First-principles data

## tetragonal P42/nmc phase of ZrO₂ with selenium on 3.12% of the anion sites, fully relaxed Zr₃₂O₆₂Se₂ supercell
r²SCAN+rVV10 results
remark: not checked against measurements; the tetragonal cell is distorted, and is tetragonal only on average; the cell is held, and may deform if free
mean optical dielectric constant: 5.29

## Sn-substituted ZrO₂ with the tetragonal P42/nmc structure and an Sn cation fraction of 6.25%, epitaxially strained to the (001) plane of the polar phase at 0% biaxial strain, in its own lowest-energy orientation, single Zr₃₀Sn₂O₆₄ SQS
r2SCAN meta-GGA results
remark: not checked against measurements
mean optical dielectric constant: 5.00

## Ga-V co-doped m-ZrO₂ (P21/c), 9.38 cat% Ga and 9.38 cat% V, no applied stress, one SQS realization with cell contents Zr₂₆Ga₃V₃O₆₄
HSE06 hybrid DFT results
remark: not checked against measurements
mean optical dielectric constant: 4.62

## vacancy-compensated Tm-doped Pca2₁ HfO₂, Tm on 6.25% of cation sites and vacancies on 1.56% of O sites, no applied stress, one SQS realization with cell contents Hf₃₀Tm₂O₆₃
DFT-LDA results
remark: not checked against measurements
mean optical dielectric constant: 5.09

## polar orthorhombic (Pca21) Hf0.5Zr0.5O2 with Pr on 12.5% of the cation sites and compensating vacancies on 3.12% of the O sites, stress-free, one quasi-random Hf14Zr14Pr4O62 cell
DFT-LDA results
remark: not checked against measurements
mean optical dielectric constant: 5.20

## vacancy-compensated Sc-doped Hf₀.₂₅Zr₀.₇₅O₂ (monoclinic, P21/c) with 12.5% Sc on cation sites and 3.12% vacancies on O sites, no applied stress, one SQS realization with cell contents Zr₂₁Hf₇Sc₄O₆₂
HSE06 hybrid DFT results
remark: not checked against measurements
mean optical dielectric constant: 4.34

## tetragonal (P42/nmc) HfO₂ co-doped with 3.12 at.% Y and 3.12 at.% P (cation basis), no applied stress, one SQS realization with cell contents Hf₃₀YPO₆₄
DFT (PBEsol) results
remark: not checked against measurements; the tetragonal cell is distorted, and is tetragonal only on average; the cell is held, and may deform if free
mean optical dielectric constant: 5.06

## Ce-substituted HfO₂ with the tetragonal P42/nmc structure and an Ce cation fraction of 12.5%, epitaxially strained to the (001) plane of the polar phase at -2% biaxial strain, in its own lowest-energy orientation, single Hf₂₈Ce₄O₆₄ SQS
DFT (PBEsol) results
remark: not checked against measurements; the tetragonal cell is distorted, and is tetragonal only on average; the cell is held, and may deform if free
mean optical dielectric constant: 5.48

## tetragonal (P42/nmc) Hf₀.₅Zr₀.₅O₂ co-doped with 3.12 at.% Y and 3.12 at.% P (cation basis), no applied stress, one SQS realization with cell contents Hf₁₅Zr₁₅YPO₆₄
r²SCAN+rVV10 results
remark: not checked against measurements
mean optical dielectric constant: 4.84

## Pca2₁ HfO₂ with Si on 6.25% and Ti on 6.25% of the cation sites, no applied stress, one SQS realization with cell contents Hf₂₈Si₂Ti₂O₆₄
DFT (PBEsol) results
remark: not checked against measurements; the polar phase is strongly distorted
mean optical dielectric constant: 5.13

## P42/nmc ZrO₂ with 1.56% of the anion sites occupied by N and 1.56% by H, fully relaxed Zr₃₂O₆₂NH supercell
HSE06 hybrid DFT results
remark: not checked against measurements
mean optical dielectric constant: 4.81

## polar orthorhombic (Pca21) ZrO2 with La on 3.12% of the cation sites, Sc on 3.12% of the cation sites and compensating vacancies on 1.56% of the O sites, stress-free, one quasi-random Zr30LaScO63 cell
r2SCAN meta-GGA results
remark: not checked against measurements
mean optical dielectric constant: 5.00

## lanthanum- and titanium-doped Pca2_1 Hf₀.₅Zr₀.₅O₂ with the two dopants on 12.5% and 6.25% of the cation sites respectively and 3.12% of the O sites vacant for charge compensation, no applied stress, one SQS realization with cell contents Hf₁₃Zr₁₃La₄Ti₂O₆₂
HSE06 hybrid DFT results
remark: not checked against measurements
mean optical dielectric constant: 4.49

## tetragonal (P42/nmc) ZrO₂ co-doped with 6.25 at.% Sr and 12.5 at.% Ta (cation basis), no applied stress, one SQS realization with cell contents Zr₂₆Ta₄Sr₂O₆₄
DFT-LDA results
remark: not checked against measurements
mean optical dielectric constant: 5.59

## Y-W co-doped m-HfO₂ (P21/c), 12.5 cat% Y and 6.25 cat% W, no applied stress, one SQS realization with cell contents Hf₂₆Y₄W₂O₆₄
r2SCAN meta-GGA results
remark: not checked against measurements
mean optical dielectric constant: 4.62

## Ba-Mo co-doped m-HfO₂ (P21/c), 3.12 cat% Ba and 3.12 cat% Mo, no applied stress, one SQS realization with cell contents Hf₃₀BaMoO₆₄
DFT-LDA results
remark: not checked against measurements
mean optical dielectric constant: 5.21

## Pca2₁ Hf₀.₅Zr₀.₅O₂ with Sr on 3.12% and W on 3.12% of the cation sites, no applied stress, one SQS realization with cell contents Hf₁₅Zr₁₅SrWO₆₄
r²SCAN+rVV10 results
remark: not checked against measurements
mean optical dielectric constant: 4.93

## Sc-P co-doped m-HfO₂ (P21/c), 6.25 cat% Sc and 6.25 cat% P, no applied stress, one SQS realization with cell contents Hf₂₈Sc₂P₂O₆₄
r²SCAN+rVV10 results
remark: not checked against measurements
mean optical dielectric constant: 4.42

## gadolinium- and titanium-doped Pca2_1 Hf₀.₅Zr₀.₅O₂ with the two dopants on 6.25% and 3.12% of the cation sites respectively and 1.56% of the O sites vacant for charge compensation, no applied stress, one SQS realization with cell contents Zr₁₅Hf₁₄Gd₂TiO₆₃
DFT-LDA results
remark: not checked against measurements
mean optical dielectric constant: 5.32

## Sn-substituted Hf₀.₅Zr₀.₅O₂ with the tetragonal P42/nmc structure and an Sn cation fraction of 6.25%, epitaxially strained to the (111) plane of the polar phase at +2% biaxial strain, in its own lowest-energy orientation, single Hf₁₅Zr₁₅Sn₂O₆₄ SQS
r2SCAN meta-GGA results
remark: not checked against measurements; the tetragonal cell is distorted, and is tetragonal only on average
mean optical dielectric constant: 4.79

## tetragonal P42/nmc ZrO₂ with Sc substituting 12.5% of the cation sites and charge-compensating vacancies on 3.12% of the O sites, epitaxially strained to the (111) plane of the polar phase at -2% biaxial strain, in its own lowest-energy orientation, single Zr₂₈Sc₄O₆₂ SQS
r²SCAN+rVV10 results
remark: not checked against measurements
mean optical dielectric constant: 5.00

## cation–anion co-doped tetragonal HfO₂ (P42/nmc) with La on 3.12% of cation sites and H on 1.56% of anion sites, no applied stress, one SQS realization with cell contents Hf₃₁LaO₆₃H
HSE06 hybrid DFT results
remark: not checked against measurements; the tetragonal cell is distorted, and is tetragonal only on average; the cell is held, and may deform if free
mean optical dielectric constant: 4.44

## tetragonal P42/nmc ZrO₂ with Nd substituting 6.25% of the cation sites and charge-compensating vacancies on 1.56% of the O sites, epitaxially strained to the (111) plane of the polar phase at +2% biaxial strain, in its own lowest-energy orientation, single Zr₃₀Nd₂O₆₃ SQS
DFT-LDA results
remark: not checked against measurements; the tetragonal cell is distorted, and is tetragonal only on average
mean optical dielectric constant: 5.44

## tetragonal P42/nmc Hf₀.₇₅Zr₀.₂₅O₂ with Ca substituting 6.25% of the cation sites and charge-compensating vacancies on 3.12% of the O sites, no applied stress, one SQS realization with cell contents Hf₂₃Zr₇Ca₂O₆₂
HSE06 hybrid DFT results
remark: not checked against measurements; the tetragonal cell is distorted, and is tetragonal only on average
mean optical dielectric constant: 4.39

## tetragonal (P42/nmc) HfO₂ co-doped with 6.25 at.% Y and 3.12 at.% Mo (cation basis), no applied stress, one SQS realization with cell contents Hf₂₉Y₂MoO₆₄
DFT (PBEsol) results
remark: not checked against measurements; the tetragonal cell is distorted, and is tetragonal only on average; the cell is held, and may deform if free
mean optical dielectric constant: 5.23

## Ge-Sn co-doped m-ZrO₂ (P21/c), 6.25 cat% Ge and 6.25 cat% Sn, no applied stress, one SQS realization with cell contents Zr₂₈Ge₂Sn₂O₆₄
HSE06 hybrid DFT results
remark: not checked against measurements
mean optical dielectric constant: 4.46

## t-phase HfO₂ (P42/nmc) with 6.25 cation % La filled layer by layer into adjacent cation planes stacked along [010] of the polar phase and compensating vacancies at 1.56% of the O positions, fully relaxed Hf₃₀La₂O₆₃ supercell
HSE06 hybrid DFT results
remark: not checked against measurements; the tetragonal cell is distorted, and is tetragonal only on average
mean optical dielectric constant: 4.41

## P42/nmc Hf₀.₅Zr₀.₅O₂ containing 3.12 cation% Al, 3.12 cation% Gd and compensating vacancies on 1.56% of O sites, no applied stress, one SQS realization with cell contents Hf₁₅Zr₁₅AlGdO₆₃
DFT-LDA results
remark: not checked against measurements
mean optical dielectric constant: 5.30

## La-Mo co-doped m-Hf₀.₅Zr₀.₅O₂ (P21/c), 12.5 cat% La and 6.25 cat% Mo, no applied stress, one SQS realization with cell contents Hf₁₃Zr₁₃La₄Mo₂O₆₄
DFT (PBEsol) results
remark: not checked against measurements; the monoclinic phase is strongly distorted
mean optical dielectric constant: 5.30

## tetragonal P42/nmc HfO₂ with Ba substituting 6.25% of the cation sites and charge-compensating vacancies on 3.12% of the O sites, epitaxially strained to the (111) plane of the polar phase at +2% biaxial strain, in its own lowest-energy orientation, single Hf₃₀Ba₂O₆₂ SQS
DFT (PBEsol) results
remark: not checked against measurements; the tetragonal cell is distorted, and is tetragonal only on average
mean optical dielectric constant: 5.02

## Pca2₁ HfO₂ with Mg on 3.12% and Mo on 3.12% of the cation sites, no applied stress, one SQS realization with cell contents Hf₃₀MgMoO₆₄
DFT (PBEsol) results
remark: not checked against measurements
mean optical dielectric constant: 5.28

## tetragonal P42/nmc Hf₀.₇₅Zr₀.₂₅O₂ with Y substituting 12.5% of the cation sites and charge-compensating vacancies on 3.12% of the O sites, no applied stress, one SQS realization with cell contents Hf₂₁Zr₇Y₄O₆₂
r2SCAN meta-GGA results
remark: not checked against measurements; the tetragonal cell is distorted, and is tetragonal only on average
mean optical dielectric constant: 4.69